Computed values

We ran rev-vdW-DF2 on the band of the symmetric W-F stretch of F bonded to W (one mode per cell) at the reacting site after the step O-SiMe3* + WF6 → O-WF5* + SiMe3F (earlier: SiMe3(NMe2) binds at O-H and loses NMe2 as HNMe2) on hydroxylated (101) face of α-cristobalite SiO2 with 4.9 OH nm⁻² present as single silanols (slab model with a cell area of 1.6 nm²) (remark: not checked against measurements; the product may have lower forms; less sure, as it couples to atoms that were held) and found that its IIR per cell (E ⊥ surface) is 68 km/mol.